Simulation summary

Compound & Space group & Functional & Remark & Result \\
\hline
Ti4Sb2AsP & P-3m1 & r²SCAN & - & ε1 at 633 nm 5.5; imaginary part of the relative permittivity at 633 nm 15 \\
Ti2Pu2O5Se2 & I4/mmm & r²SCAN & - & Im ε_inter at ħω = 3 eV 3.5; Im ε_inter at ħω = 5 eV 6.5 \\
Pb2Te2O7 & Cm & r²SCAN & - & computed direct gap Eg^dir 2.88 eV; computed fundamental gap including spin–orbit effects 2.52 eV \\
ScNi4Ag & F-43m & r²SCAN & - & volume-normalised absorption cross-section of a small spherical particle in water over 400–700 nm 19 μm²/μm³; volume-normalised absorption cross-section of a small spherical particle in water over 700–1350 nm 3.7 μm²/μm³ \\
PtEu2BaO5 & P-4b2 & r²SCAN & - & CIELAB lightness L* 45; CIELAB a* -1; CIELAB b* 0.00; colour coordinate C* (CIELAB) 1 \\
PtTh2P2 & P63/mmc & r²SCAN & - & volume 22.2 Å³/atom \\
Y2NiPt3Ge4 & P-4m2 & r²SCAN & metallic, and in good metals electrons carry most of the heat & B/G 5.11; longitudinal wave velocity 4.14 km/s; shear sound velocity 1.63 km/s; mean sound velocity vm 1.85 km/s; ΘD 210 K; glass limit of κ_lat 0.60 W/mK \\
Ba2IrAuC & P4/mmm & r²SCAN & - & average atomic basin volume of barium from Bader analysis 26.2 Å3; average atomic basin volume of iridium from Bader analysis 29.3 Å3; average atomic basin volume of gold from Bader analysis 35.9 Å3; average atomic basin volume of carbon from Bader analysis 13.7 Å3 \\
ordered Ba0.75Sr0.25Mg2 & R3m & r²SCAN & - & average atomic basin volume of barium from Bader analysis 34.0 Å3; average atomic basin volume of strontium from Bader analysis 25.2 Å3; average atomic basin volume of magnesium from Bader analysis 34.4 Å3 \\
Ti2PbSrO6 & Amm2 & r²SCAN & - & electron density-of-states effective mass 2.9 m_0; conduction band effective density of states Nc at 300 K 1.2e+20 cm^-3; CB1–CB2 separation 0.60 eV; effective hole mass 0.72 m_0; valence-band density-of-states effective mass 0.78 m_0; valence band effective density of states Nv at 300 K 1.7e+19 cm^-3 \\
SnPtPr & Pnma & r²SCAN & - & Im ε_inter at ħω = 3 eV 10; Im ε_inter at ħω = 5 eV 9.3 \\
Ga3AuNb2 & P63/mmc & r²SCAN & - & average atomic basin volume of niobium from Bader analysis 16.6 Å3; average atomic basin volume of gold from Bader analysis 20.5 Å3; average atomic basin volume of gallium from Bader analysis 13.9 Å3 \\
AlTa3P6O24 & R3 & r²SCAN & - & stiffness coefficient c15 3.4 GPa \\
BaPt4In6 & I-42m & r²SCAN & - & shear modulus 50.4 GPa; E 129 GPa; Poisson's coefficient ν 0.28; D_calc 10.5 g/cm3; bulk modulus B 97.8 GPa; universal elastic anisotropy index 0.15 \\
KCuC2O6 & R-3 & HSE06 & - & computed E_gap 2.06 eV \\
Ru3Nb3Ta2 & R3m & r²SCAN & - & unscreened intraband plasma energy 4.13 eV; minimum principal-axis bare plasma energy ħω_p,min 3.62 eV; lowest bulk plasmon energy 11.04 eV; solar absorptance at zero transmittance 37 %; visible transmittance T_vis at a film thickness of 10 nm 10 %; width of the hyperbolic region 0.00 eV \\
EuRbP4O12 & P21/c & r²SCAN & - & bulk modulus B0 58 GPa \\
Be8Na5RbO11 & P-1 & r²SCAN & - & B/G 1.81; longitudinal wave velocity 6.75 km/s; shear sound velocity 3.81 km/s; mean sound velocity vm 4.23 km/s; ΘD 571 K; glass limit of κ_lat 1.6 W/mK \\
LaCrP2O8 & P-3 & r2SCAN+U & - & B/G 1.20; longitudinal wave velocity 5.88 km/s; shear sound velocity 3.70 km/s; mean sound velocity vm 4.07 km/s; ΘD 530 K; glass limit of κ_lat 1.4 W/mK \\
EuAl2CmO6 & Imm2 & r²SCAN & - & total magnetic moment 13 μB per formula unit; magnetization 1.45 T; spin polarization at the Fermi level 100 % \\
CoZnSr3O6 & P-1 & r2SCAN+U & - & electron density-of-states effective mass 7.4 m_0; conduction band effective density of states Nc at 300 K 5.1e+20 cm^-3; splitting between the lowest CB and the next like-spin CB 0.00 eV; energy separation to the opposite-spin conduction band minimum 0.03 eV; effective hole mass 3.4 m_0; valence-band density-of-states effective mass 4.8 m_0 \\
Au2Pd6V & P-62m & r²SCAN & - & computed fundamental gap including spin–orbit effects 0.00 eV \\
SrAg3Co4O12 & Im-3 & r2SCAN+U & - & Bader partial charge averaged over Ag sites 1.25 e; Bader partial charge averaged over Sr sites 1.61 e; Bader partial charge averaged over Co sites 1.61 e; Bader partial charge averaged over O sites -0.98 e \\
AlNiFeHf & F-43m & r²SCAN & - & unscreened intraband plasma energy 3.63 eV; lowest bulk plasmon energy 17.12 eV; solar absorptance at zero transmittance 49 %; visible transmittance T_vis at a film thickness of 10 nm 30 %; interband ε2 averaged over 800–2500 nm 29 \\